Simulation summary

formula, system, theory, remark, ΔE_seg from a substitutional site in bulk RuAl (negative = attractive) [eV]
Ru-substituting Zn at the [001] symmetric tilt Σ5 (310) grain boundary in CsCl-type RuAl, "substituting for Ru 2.5 Å from the boundary plane, one solute atom per 0.84 nm²", r²SCAN, not checked against measurements, 0.41